Calculations on a (010)-oriented surface of orthorhombic SrCaH4 in Pmc2_1 (13.9 Å thin film) with HSE06+D3(BJ) yield a computed band gap of 3.50 eV.
With DFT (LDA), we obtain for rhombohedral InGaSe2 in R3m (remark: doubtful: the gap is so narrow that the bands may be crossed or inverted) a computed band gap of 0.13 eV.
With HSE06@PBE, we obtain for monoclinic K3SbO4 in P2/c a computed band gap of 3.70 eV.
With DFT (LDA), we obtain for a film with its surfaces parallel to the (110) planes of CoFe (thickness ≈ 12 Å, Pt substituted for the outermost Fe) a computed band gap of 0.00 eV.
With DFT-PBE, we obtain for the (100) surface of CaCdF4 in Pmmn (3.9 Å film) a computed band gap of 4.05 eV.
With HSE06@PBE, we obtain for tetragonal Mg2SnSiN4 in I-4 a computed band gap of 3.23 eV.
With PBE+D3(BJ), we obtain for monoclinic HfTeS2 in P2_1/m a computed band gap of 0.00 eV.
Calculations on a film with its surfaces parallel to the (001) planes of FeCo3 (t_film ≈ 8 Å, surface ∥ parent {111}_cubic, outermost Fe → Al) with DFT-PBEsol yield a computed band gap of 0.00 eV.